{"formula": "Li₂C₆I", "sg": "#160", "xc": "r2SCANh", "calculated E_gap [eV]": 0.00}
{"formula": "NaSmTiO₄", "sg": "#129", "xc": "r2SCAN", "optical permittivity ε_opt": 4.15, "lowest zone-center optical phonon frequency [cm⁻¹]": 59, "max. Gamma-point phonon frequency (incl. LO/TO splitting) [cm⁻¹]": 908, "average frequency of the IR-active modes [cm⁻¹]": 143}